Simulation summary

formula  symmetry  case  theory  remark  surface formation energy [J/m2]
B2 CdCa  -  (110) face, d_slab = 13.3 Å  RPBE  doubtful: it includes the strain energy of another functional's geometry  0.7
orthorhombic NiGe  Pnma  (001) surface, 5.7 Å film  PBE  doubtful: it includes the strain energy of another functional's geometry  1.4
tetragonal lanthanum niobate  -  (001) face, d_slab = 11.7 Å  LDA  doubtful: it includes the strain energy of another functional's geometry  0.9
silver indium selenide (AgInSe2)  #156  (11-20) face, d_slab = 4.3 Å  LDA  -  0.3
ordered In0.25Ga0.75N  #8  (010) face, d_slab = 8.2 Å  r2SCAN+D3(BJ)  doubtful: it includes the strain energy of another functional's geometry  2.0
beta-Sn3N4  P63/m  (0001) surface, 8.6 Å film  PBE+D3  -  1.6
NaCl-type yttrium bismuthide  -  (001) face, d_slab = 12.5 Å  PBEsol  -  0.6
TaWSi4  #65  (100) face, d_slab = 6.9 Å  LDA  doubtful: it includes the strain energy of another functional's geometry  2.6
ordered Ge0.5Si0.5O2  #14  (001) face, d_slab = 9.3 Å  LDA  -  2.2
ordered In0.5Ga0.5As0.5Sb0.5  #160  (11-20) face, d_slab = 8.8 Å  PBE  -  0.4
Sn2Ti3Sb2  #12  (100) face, d_slab = 13.1 Å  PBEsol  -  1.6
ScTaO4  Cmmm  (100) surface, 6.7 Å film  PBE  doubtful: it includes the strain energy of another functional's geometry  1.3
InGa2As3  Imm2  (100) surface, 10.2 Å film  PBEsol  -  0.6
cubic cesium iodide  -  (110) face, d_slab = 16.5 Å  rSCAN  doubtful: it includes the strain energy of another functional's geometry  0.1
FeNiB2  Pmn21  (010) surface, 5.1 Å film  SevenNet-0 (machine-learned potential)  -  1.6
ordered Cd0.8Zn0.2S0.6Se0.4  #44  (100) face, d_slab = 4.1 Å  PBEsol  -  0.3
Li2RbH3  #164  (11-20) face, d_slab = 8.3 Å  MACE-MPA-0 (machine-learned potential)  doubtful: the cells may differ in a second way, such as a distortion that only some of them made, so their differences needn't come from the stated change  -0.1
YLa  #156  (11-20) face, d_slab = 7.4 Å  PBE  -  0.9
NiFe2  #164  (10-10) face, d_slab = 16.8 Å  LDA  -  2.8
TiNiGe2  Pmn21  (010) surface, 11.8 Å film  PBE  -  1.1
NbTa2N3  #44  (010) face, d_slab = 13.5 Å  PW91  doubtful: it includes the strain energy of another functional's geometry  3.2
ordered Al0.5In0.5N  #166  (11-20) face, d_slab = 6.1 Å  MACE-MPA-0 (machine-learned potential)  -  1.3
ordered Mg0.5Cd0.25Zn0.25O  #156  (11-20) face, d_slab = 4.9 Å  LDA  -  1.3
NiPt3Si4  #11  (010) face, d_slab = 7.1 Å  PBEsol  -  1.8
hexagonal chromium disilicide  -  (0001) face, d_slab = 10.6 Å  SevenNet-0 (machine-learned potential)  -  1.5
Bi3SbSe2Te4  #8  (010) face, d_slab = 6.4 Å  PBEsol  -  0.4
AlCaAs  #156  (11-20) face, d_slab = 5.9 Å  PET-MAD-S 1.6 (machine-learned potential)  -  0.8
layered hexagonal aluminum nitride  -  (11-20) face, d_slab = 6.6 Å  PBE  doubtful: it includes the strain energy of another functional's geometry  2.0
TiV4Si3  I4/mcm  (101) surface, 8.5 Å film  r²SCAN  doubtful: it includes the strain energy of another functional's geometry  2.1
In3PAs2  #119  (100) face, d_slab = 6.4 Å  rev-vdW-DF2  doubtful: it includes the strain energy of another functional's geometry  0.7
Fe2Sr3O5  #71  (010) face, d_slab = 5.7 Å  PBEsol  -  1.1
η2-CuAl  #12  (100) face, d_slab = 6.0 Å  EAM (force field)  -  1.5